compound & symmetry & system & method & remark & result \\
\hline
In2GaP3 & P3m1 & -2.25% biaxial strain in the (0001) plane & r²SCAN & - & unit-cell parameter a 3.976 Å; c-axis lattice parameter 10.12 Å; mass per unit volume 4.700 g/cm3; mean nearest-neighbour (NN) spacing 2.432 Å; shortest bond length from Ga to its first coordination sphere 2.351 Å; longest center-to-vertex distance in the Ga coordination polyhedron 2.413 Å \\
Cd$_2$Zn$_3$Se$_4$Te & Imm2, orthorhombic & - & PET-MAD-S 1.6+D3(BJ) (machine-learned potential) & without LO-TO splitting & maximum zone-center phonon frequency (no LO-TO splitting) 224 cm⁻¹ \\
GaAsSiSe & P3m1, trigonal & - & LDA & doubtful: the gap is so narrow that the bands may be inverted & electron band mass 0.36 m_0 \\
ScTlSnBr$_6$ & P312, trigonal & uniaxial strain ∥ [1-100]: +1.5% & HSE06+BSE & - & binding energy of the lowest zero-momentum exciton 0.898 eV; E$_{opt}$ (first bright exciton) 2.717 eV; n(589 nm) with excitonic effects 2.456 \\
Rb4NaH5 & R-3m & - & GW (G0W0@r²SCAN) & - & theoretical E$_g$^dir 5.359 eV \\
A15 Ti$_3$Au & - & - & r²SCAN-L & - & electronic DOS in a window of about ±0.4 eV centered on the Fermi energy 1.100 states/eV per atom \\
stannite Cu$_2$ZnSiS$_4$ & I-42m, tetragonal & - & WC & - & formation enthalpy -0.6 eV/atom \\
ZnMnF$_6$ & R-3, rhombohedral & in the ZnIrF$_6$ lattice & GGA-PBEsol & - & largest on-site spin moment 2.497 μ_B \\
Nb$_6$Cr & C2/m, monoclinic & uniaxial strain ∥ [100]: +1% & r²SCAN & - & electronic DOS in a window of about ±0.2 eV centered on the Fermi energy 1.231 states/eV per atom; strain energy E$_s$ 0.303 meV/atom; longitudinal stress in uniaxial tension (+) or compression (−) 0.430 GPa \\
Au$_5$Pd & R32, rhombohedral & - & r²SCAN & - & electronic DOS in a window of about ±0.2 eV centered on the Fermi energy 0.292 states/eV per atom \\
TiWS$_2$Te$_2$ & P-6m2, hexagonal & uniaxial strain ∥ [11-20]: +2% & rVV10 & - & softest optical mode frequency at q = 0 (negative if unstable) 29.59 cm⁻¹ \\
Ti$_2$N & P-3m1, trigonal & in the Hf$_2$N lattice & GGA-PBEsol & doubtful: a control may not isolate what it is meant to, or may not be quite as described & electronic DOS in a window of about ±0.2 eV centered on the Fermi energy 0.990 states/eV per atom; direction-averaged Drude plasma frequency 3.041 eV; ab-plane unscreened plasma frequency 2.747 eV; ħω_p,c 3.557 eV; directionally averaged resistivity–mean free path product 13.30 10⁻¹⁶ Ω m²; ρλ figure of merit for basal-plane transport 15.56 10⁻¹⁶ Ω m² \\